{"compound": "O3-sodium cobalt oxide", "space_group": "R-3m, #166", "system": "Cl atom occupying an O lattice site (Cl_O), Cl doping level: 25%", "method": "PBE", "remark": "doubtful: the run may have ended in a false, metastable or unconverged electronic or spin state", "net spin moment of the cell [μB]": 7, "largest spin moment on one atom [μB]": 2.788}
{"compound": "hafnium(IV) silicate", "space_group": "Cmmm, #65", "system": "Ag atom occupying a Si lattice site (Ag_Si), sublattice concentration 1/4", "method": "PBEsol", "remark": "doubtful: the moment doesn't fit the electron count, so bands are partly filled on this k-mesh", "net spin moment of the cell [μB]": 1.328, "largest spin moment on one atom [μB]": 0.299}
{"compound": "orthorhombic dibarium silicate", "space_group": "Pnma, #62", "system": "neutral Ba vacancy (V_Ba) (20-fold site), 28 atoms per supercell", "method": "PBEsol", "net spin moment of the cell [μB]": 2, "largest spin moment on one atom [μB]": 0.326}
{"compound": "LiC", "space_group": "Immm", "system": "neutral Li vacancy, 32-atom cell", "method": "rSCAN", "net spin moment of the cell [μB]": 1, "largest spin moment on one atom [μB]": 0.058}
{"compound": "zinc tin diphosphide", "space_group": "P-4m2, #115", "system": "neutral Sn vacancy (V_Sn), 32 atoms per supercell", "method": "HSEsol", "remark": "doubtful", "net spin moment of the cell [μB]": 2}
{"compound": "zinc silicon nitride", "space_group": "R3m, #160", "system": "neutral N vacancy (V_N) (next to 3 Si and 1 Zn), -1.2% biaxial epitaxial strain on (0001) (ordered-phase indexing), 28-atom simulation cell", "method": "PBEsol", "net spin moment of the cell [μB]": 0.999, "largest spin moment on one atom [μB]": 0.085}
{"compound": "2H-SiC", "space_group": "P63mc", "system": "neutral Li interstitial, 36-atom cell", "method": "PBE+D3(BJ)", "remark": "doubtful", "net spin moment of the cell [μB]": 0.001, "largest spin moment on one atom [μB]": 0.000}
{"compound": "GaAl3N4", "space_group": "Pm, #6", "system": "neutral N vacancy (V_N) (site 1 of 4), 32 atoms per supercell", "method": "PBEsol", "net spin moment of the cell [μB]": 0.999, "largest spin moment on one atom [μB]": 0.175}
{"compound": "ordered Mg0.5Cd0.25Zn0.25O", "space_group": "Pmm2", "system": "boron at the zinc position, 1 in every 4 substituted", "method": "PBEsol+D3(BJ)", "remark": "doubtful", "net spin moment of the cell [μB]": 0.342, "largest spin moment on one atom [μB]": 0.042}
{"compound": "InGaS3", "space_group": "R3c", "system": "neutral Ga vacancy, 30-atom cell", "method": "LDA", "remark": "doubtful", "net spin moment of the cell [μB]": 0.016, "largest spin moment on one atom [μB]": 0.003}
{"compound": "WMoS2Te2", "space_group": "P-6m2, #187", "system": "P atom occupying a S lattice site (P_S), sublattice concentration 1/8", "method": "PBE", "remark": "doubtful", "net spin moment of the cell [μB]": 0.000, "largest spin moment on one atom [μB]": 0.000}
{"compound": "β-indium(II) selenide", "space_group": "P6_3/mmc, #194", "system": "Pb atom occupying an In lattice site (Pb_In), sublattice concentration 1/16", "method": "PBE+D3", "remark": "doubtful: the moment doesn't fit the electron count, so bands are partly filled on this k-mesh", "net spin moment of the cell [μB]": 0.759, "largest spin moment on one atom [μB]": 0.219}
{"compound": "sinoite (disilicon dinitride oxide)", "system": "neutral Cu interstitial (Cu_i), 30 atoms per supercell", "method": "BLYP+D3(BJ)", "net spin moment of the cell [μB]": 0.926, "largest spin moment on one atom [μB]": 0.448}
{"compound": "HfSn4S7Se3", "space_group": "P1, #1", "system": "As atom occupying a Se lattice site (As_Se) (site 1 of 3), sublattice concentration 1/6", "method": "PBE+D3(BJ)", "remark": "doubtful", "net spin moment of the cell [μB]": 0.221, "largest spin moment on one atom [μB]": 0.036}
{"compound": "barium zirconium oxide", "space_group": "I4/mcm, #140", "system": "N atom occupying an O lattice site (N_O) (site 1 of 2), sublattice concentration 1/18", "method": "LDA", "net spin moment of the cell [μB]": 1, "largest spin moment on one atom [μB]": 0.634}
{"compound": "Sb4Te5Se", "space_group": "P1, #1", "system": "neutral Se antisite on the Sb site (Se_Sb) (site 2 of 4), 30 atoms per supercell", "method": "LDA", "remark": "doubtful", "net spin moment of the cell [μB]": 0.034, "largest spin moment on one atom [μB]": 0.006}
{"compound": "Si3Ge3N8", "space_group": "Pm, #6", "system": "C atom occupying a N lattice site (C_N) (site 5 of 8), C doping level: 12.5%", "method": "r2SCAN", "net spin moment of the cell [μB]": 1, "largest spin moment on one atom [μB]": 0.244}
{"compound": "InYSc2N4", "space_group": "Pmm2, #25", "system": "neutral Y vacancy (V_Y), 32 atoms per supercell", "method": "PBE", "remark": "doubtful: the moment doesn't fit the electron count, so bands are partly filled on this k-mesh", "net spin moment of the cell [μB]": 2.014, "largest spin moment on one atom [μB]": 0.260}
{"compound": "LuF3", "space_group": "P-3m1", "system": "Sr substituting for Lu, 1 in 9", "method": "optB88-vdW", "remark": "doubtful: a missing or small moment may come from starting with too little spin, or none", "net spin moment of the cell [μB]": 0.000, "largest spin moment on one atom [μB]": 0.000}
{"compound": "Al4Te2SeS", "space_group": "P3m1, #156", "system": "neutral Al vacancy (V_Al) (site 1 of 4), 32 atoms per supercell", "method": "LDA", "remark": "doubtful", "net spin moment of the cell [μB]": 0.461, "largest spin moment on one atom [μB]": 0.168}
{"compound": "GaAlP2", "space_group": "R3m, #160", "system": "S atom occupying a P lattice site (S_P) (next to 3 Al and 1 P), sublattice concentration 1/14", "method": "PBE+D3", "net spin moment of the cell [μB]": 0.994, "largest spin moment on one atom [μB]": 0.525}
{"compound": "InGaN2", "space_group": "P3m1, #156", "system": "Cd atom occupying a Ga lattice site (Cd_Ga) (site 3 of 3), sublattice concentration 1/9", "method": "PBE", "remark": "doubtful", "net spin moment of the cell [μB]": 0.319, "largest spin moment on one atom [μB]": 0.032}
{"compound": "Mg3ICl5", "space_group": "P31m, #157", "system": "neutral Mg antisite on the Cl site (Mg_Cl) (site 1 of 2), 27 atoms per supercell", "method": "rev-vdW-DF2", "net spin moment of the cell [μB]": 0.999, "largest spin moment on one atom [μB]": 0.052}
{"compound": "GaAl4As4Sb", "space_group": "Cm, #8", "system": "neutral Al vacancy (V_Al) (site 2 of 4), 30 atoms per supercell", "method": "LDA", "remark": "doubtful", "net spin moment of the cell [μB]": 0.265, "largest spin moment on one atom [μB]": 0.076}
{"compound": "alpha-caesium chloride", "system": "Ba atom occupying a Cs lattice site (Ba_Cs), Ba doping level: 25%", "method": "PBEsol", "remark": "doubtful: the moment doesn't fit the electron count, so bands are partly filled on this k-mesh", "net spin moment of the cell [μB]": 0.593, "largest spin moment on one atom [μB]": 0.070}
{"compound": "Ga4SeS3", "space_group": "P3m1, #156", "system": "Si atom occupying a Ga lattice site (Si_Ga) (site 3 of 4), sublattice concentration 1/16", "method": "PBE+D3(BJ)", "remark": "doubtful", "net spin moment of the cell [μB]": 0.333, "largest spin moment on one atom [μB]": 0.025}
{"compound": "GeSi3", "space_group": "P2/m, #10", "system": "neutral Si vacancy (V_Si) (next to 4 Si), 32 atoms per supercell", "method": "PBE", "remark": "doubtful", "net spin moment of the cell [μB]": 0.113, "largest spin moment on one atom [μB]": 0.023}
{"compound": "GaScAl2O6", "space_group": "R3, #146", "system": "Sn atom occupying a Sc lattice site (Sn_Sc), sublattice concentration 1/4", "method": "WC", "net spin moment of the cell [μB]": 0.926, "largest spin moment on one atom [μB]": 0.250}
{"compound": "Al3PAs2", "space_group": "Cc, #9", "system": "neutral Al vacancy (V_Al) (site 2 of 3), 36 atoms per supercell", "method": "PBEsol", "remark": "doubtful: the moment doesn't fit the electron count, so bands are partly filled on this k-mesh", "net spin moment of the cell [μB]": 1.214, "largest spin moment on one atom [μB]": 0.120}
{"compound": "2H-aluminum monophosphide", "system": "O atom occupying a P lattice site (O_P), sublattice concentration 1/18", "method": "PBEsol", "remark": "doubtful", "net spin moment of the cell [μB]": 0.248, "largest spin moment on one atom [μB]": 0.009}
{"compound": "K3TaNb2O9", "space_group": "Cm, #8", "system": "N atom occupying an O lattice site (N_O) (site 6 of 6), N doping level: 11.1%", "method": "PBE", "net spin moment of the cell [μB]": 1, "largest spin moment on one atom [μB]": 0.574}
{"compound": "KSn2Cl5", "space_group": "I4/mcm, #140", "system": "In atom occupying a Sn lattice site (In_Sn), In doping level: 12.5%", "method": "RPBE", "net spin moment of the cell [μB]": 1.001, "largest spin moment on one atom [μB]": 0.397}